{"compound": "ordered Hf0.5Zr0.5O2", "space_group": "Pc, #7", "system": "Al–N complex (Al_Zr–N_O), polar orthorhombic phase, Hf and Zr in alternate (001) planes, charge +1, spin 1/2, on the O site with 1 Hf and 2 Zr at a mean 2.11 Å, about C1 symmetry, nucleus: Zr with 7 O at 2.09 to 2.31 Å, 3.13 Å from the atom with the most spin", "method": "HSE06", "⁹¹Zr quadrupole coupling constant C_Q [MHz]": 23.6, "EFG asymmetry (V_xx − V_yy)/V_zz": 0.31, "Voronoi atomic spin population ρ [electrons]": 0.008, "s contribution to the site's PAW-sphere spin magnetisation [electrons]": 0.002, "p-projected spin magnetization within the atom's PAW sphere [electrons]": 0.001, "d-orbital spin population in the atom's PAW sphere [electrons]": 0.005}
{"compound": "monoclinic ZrO2", "system": "Si–Y complex (Si_Zr–Y_Zr), charge 0, spin 1/2, about C1 symmetry, nucleus: Zr with 7 O at 2.03 to 2.28 Å, 4.24 Å from the atom with the most spin", "method": "PBEsol on HSE06 geometries", "remark": "a lower, rearranged state exists", "⁹¹Zr quadrupole coupling constant C_Q [MHz]": 25.2, "Voronoi atomic spin population ρ [electrons]": 0.011}
{"compound": "alpha-Al2O3", "system": "Si–Zr complex (Si_Al–Zr_Al), charge +1, spin 1/2, about C1 symmetry, nucleus: Zr with 6 O at 1.99 to 2.19 Å, part of the defect and with the most spin", "method": "DD-PBE0 on HSE06 geometries", "remark": "not checked against measurements; this charge is never the stable one", "⁹¹Zr quadrupole coupling constant C_Q [MHz]": -46.0}
{"compound": "zircon (ZrSiO4)", "system": "N–P complex (N_O–P_Si), charge +1, spin 1/2, about Cs symmetry, nucleus: Zr with 7 O at 2.09 to 2.30 Å and 1 N at 2.26 Å, 2.26 Å from the atom with the most spin", "method": "HSE06", "⁹¹Zr quadrupole coupling constant C_Q [MHz]": -18.1, "EFG asymmetry (V_xx − V_yy)/V_zz": 0.17, "Voronoi atomic spin population ρ [electrons]": -0.006, "s contribution to the site's PAW-sphere spin magnetisation [electrons]": -0.002, "p-projected spin magnetization within the atom's PAW sphere [electrons]": -0.001, "d-orbital spin population in the atom's PAW sphere [electrons]": -0.006}
{"compound": "wurtzite AlN", "space_group": "P63mc", "system": "Zr on Al's site next to a vacancy of Al, charge +1, spin 3/2, about Cs symmetry, nucleus: Zr with 5 N at 1.96 to 2.93 Å, part of the defect, 4.45 Å from the atom with the most spin", "method": "r2SCAN on HSE06 geometries", "remark": "the ground state is unsure", "⁹¹Zr quadrupole coupling constant C_Q [MHz]": -28.8, "Voronoi atomic spin population ρ [electrons]": -0.005}
{"compound": "hexagonal La2O3", "system": "Si–Zr complex (Si_La–Zr_La), charge +1, spin 1/2, about Cs symmetry, nucleus: Zr with 5 O at 2.04 to 2.45 Å and 1 Si at 3.09 Å, part of the defect and with the most spin", "method": "DD-PBE0 on HSE06 geometries", "remark": "not checked against measurements; this charge is never the stable one", "⁹¹Zr quadrupole coupling constant C_Q [MHz]": -73.5}